First-principles data

crystal	system	functional	remark	result
CF3C(O)CC(CF3)O_ads on iridium (100)	-	RPBE//rev-vdW-DF2	the same calculation in rev-vdW-DF2 missed its lab check	reaction energy of formation from gaseous H2O, CH4, HF and H2 11.72 eV
cyclo[CH2CH2CHCHCH]/η2-CuAl(001), Al/Cu termination, axes b < c < a	-	rev-vdW-DF2	this method missed its lab check	formation energy (reference species: CH4(g), H2(g)) 3.99 eV
O interstitial in an amorphous In-Ga mixed oxide (In:Ga = 1:5 by moles of metal)	at a site where it rests at charge 0 as a peroxide ion, with O bonded to Ga at 2.00 Å, Ga at 2.02 Å, and O bonded to Ga at 1.86 Å, In at 2.52 Å, Fermi level at the conduction band minimum, against ½O2	HISS	a learned potential made the glass; not checked against measurements, and a related check on crystals missed; one site in one model; includes a lasting rearrangement of the glass	formation energy of the defect in the -2 charge state -2.49 eV
interstitial O atom in the vicinity of the a-Al2O3/a-InGaZnO4 interface	1.5 Å into the amorphous InGaZnO4 from interface 2, bonded to 1 Al + 1 O at charge 0, bonded to 1 Al + 2 In at charge -2, Fermi level at the VBM of amorphous InGaZnO4, against O2 molecules	hybrid DFT (HSE06)	one site in one model; not checked against measurements	formation energy, charge state 0 1.26 eV
interstitial O in amorphous In-Zn oxide (In:Zn = 1:1)	at a site where it rests at charge 0 as a peroxide ion, with O bonded to Zn at 1.99 Å, Zn at 2.16 Å, In at 2.21 Å, and O bonded to Zn at 2.12 Å, Zn at 2.19 Å, In at 2.30 Å, Fermi level at the conduction band minimum, against ½O2	HISS	a learned potential made the glass; not checked against measurements, and a related check on crystals missed; one site in one model; includes a lasting rearrangement of the glass	formation energy of the defect in the -2 charge state -1.43 eV
SiF3 adsorbed on Rh(100)	-	RPBE//rev-vdW-DF2	the same calculation in rev-vdW-DF2 missed its lab check	formation energy E_f with respect to gaseous HF, SiH4 and H2 -4.09 eV
CHCCH on Al/Ru-terminated RuAl(110)	-	r2SCAN+rVV10//rev-vdW-DF2	the same calculation in rev-vdW-DF2 missed its lab check; the slab's lower magnetic state isn't used	formation energy (reference species: CH4(g), H2(g)) 3.86 eV
CH3O on the Ru(0001) surface at a 2,4-dimethylpentadienyl precoverage of 1.3 nm⁻²	1.59 nm² cell, dmpd: 2,4-dimethylpentadienyl	optB88-vdW//rev-vdW-DF2	the same calculation in rev-vdW-DF2 missed its lab check on clean surfaces	formation energy E_f with respect to gaseous CH4, H2O and H2 0.43 eV
vacancy on the Si site near the SiO2-on-4H-SiC(1-100) interface	3.7 Å into the 4H-SiC from interface 1, at a site bonded to 4 C, Fermi level at the VBM of 4H-SiC, against Si	hybrid DFT (HSE06)	one site in one model; not checked against measurements	formation energy, charge state -1 9.46 eV; formation energy, charge state -2 11.74 eV; formation energy, charge state -3 14.60 eV; formation energy, charge state -4 17.90 eV
interstitial H near the interface of Al2SiO5 on GaN(0001)	5.0 Å into the amorphous Al2SiO5 from interface 1, the Ga face, (0001), of GaN against Al2SiO5, bonded to 1 O at charge +1, bonded to 1 Si at charge -1, Fermi level at the VBM of GaN, against H2 molecules	DFT (r2SCAN)	one site in one model; the H stays a proton, with its electrons on the stack's own atoms; not checked against measurements	formation energy, charge state 0 2.06 eV
C interstitial near the Al2O3/4H-SiC(0001) interface	1.0 Å into the amorphous Al2O3 from interface 1, the Si face, (0001), of 4H-SiC against Al2O3, bonded to 1 O + 1 Si at charge +2, bonded to 1 Al + 1 H + 1 O + 1 Si at charge -2, Fermi level at the VBM of 4H-SiC, against graphite	HISS	one site in one model; includes a wider rearrangement of the stack; the defect moves or rebonds away from this site; not converged with the cell's size; not checked against measurements	formation energy, charge state -2 9.98 eV
H* on Si-terminated MnP-type RhSi(011), axes b < a < c, pre-covered by 8.8 Cl/nm²	1.58 nm² cell	optB88-vdW//rev-vdW-DF2	the same calculation in rev-vdW-DF2 missed its lab check on clean surfaces	formation energy referenced to gas-phase H2 -0.28 eV; weakening of adsorption relative to the clean surface (positive if weaker) 0.03 eV